{"formula": "MnP-type NiSi", "sg": "Pnma", "case": "Sn substituting for Si, 1 in 16", "xc": "RPBE", "remark": "doubtful: it includes the strain energy of another functional's geometry", "substitution energy [eV]": 1.47}
{"formula": "Ga3PAsSb", "sg": "P3m1", "case": "Sn substituting for Ga (next to 1 As and 3 P), 1 in 12", "xc": "LDA", "remark": "doubtful: it includes the strain energy of another functional's geometry", "substitution energy [eV]": 1.07}
{"formula": "rock-salt YP", "case": "Ba_Y center, 1-in-16 replacement", "xc": "PET-OMat-S (machine-learned potential)", "substitution energy [eV]": 2.85}
{"formula": "gray Se", "case": "I_Se center, 1-in-27 replacement", "xc": "MACE-MPA-0+D3(BJ) (machine-learned potential)", "substitution energy [eV]": -0.04}